First-principles data

SevenNet-0 (machine-learned potential) run on HfWN2 (space group P-6m2) finished: shear modulus (Hill average) = 73.23 GPa, Young's modulus (Hill average) = 202.4 GPa, elastic constant C11 = 411.4 GPa, elastic constant C12 = 263.0 GPa, elastic constant C13 = 192.8 GPa, elastic constant C33 = 453.5 GPa
MACE-MPA-0 (machine-learned potential) run on MgSn2ZnO4 (space group Pm) finished: shear modulus (Hill average) = 19.87 GPa, Young's modulus (Hill average) = 51.87 GPa, Poisson's ratio (Hill average) = 0.305, longitudinal speed of sound in a polycrystal = 3.693 km/s, transverse speed of sound in a polycrystal = 1.954 km/s, elastic Debye temperature = 260.2 K